First-principles data

r²SCAN gives Cu₃BS₄ in I4̄2m an atomic volume of 15.7 Å^3/atom.

rev-vdW-DF2 predicts that PdS₂Br₆ in P1̄ (under an applied pressure of 2 GPa) has an atomic volume of 25.5 Å^3/atom.

optB88-vdW gives Nb2CSTe in P3m1 an atomic volume of 18.1 Å^3/atom.

rev-vdW-DF2 predicts that GeBi₆Te₁₀ in R3̄m has an atomic volume of 33.8 Å^3/atom.

r²SCAN predicts that BaSr₂Ti₃O₉ in P3̄m1 (+0.8% (0001) biaxial strain) has an atomic volume of 12.4 Å^3/atom.

PET-OMat-S (machine-learned potential) gives MoCo₄Ni₃ in I4/mmm (under an applied pressure of 6 GPa) an atomic volume of 10.9 Å^3/atom.

r²SCAN predicts that BaIr₂Tl₅ in Immm (under an applied pressure of 1.5 GPa) has an atomic volume of 25.5 Å^3/atom.

SevenNet-l3i5 (machine-learned potential) predicts that GaB3N3As in P3m1 has an atomic volume of 9.3 Å^3/atom.